Calculated properties

bare Cu(111) versus hydroxylated monoclinic ZrO2(-111), with 4.5 bridging OH per nm², initial uptake of trichloro(cyclopentadienyl)hafnium with no inhibitor, precursor at 10 Pa | transition-state theory on rev-vdW-DF2//r2SCAN+rVV10 (no better than guessing on published processes) (remark: this method missed its lab check on sticking probabilities; first steps on ideal surfaces, not a film's selectivity; the limits are for a further step that takes 1 s or no time; this approach missed its lab check on selectivity; uptake on ZrO2 may be too high) | lower limit of log10 of the uptake-rate ratio Cu(111)/ZrO2 at 150 °C: -9.6 | lower limit of log10 of the uptake-rate ratio Cu(111)/ZrO2 at 250 °C: -11.2 | lower limit of log10 of the uptake-rate ratio Cu(111)/ZrO2 at 350 °C: -12.2 | upper limit of the common logarithm of the uptake rate on Cu(111) divided by that on ZrO2, 150 °C: -0.1 | upper limit of the common logarithm of the uptake rate on Cu(111) divided by that on ZrO2, 250 °C: -0.6 | upper limit of the common logarithm of the uptake rate on Cu(111) divided by that on ZrO2, 350 °C: -1.3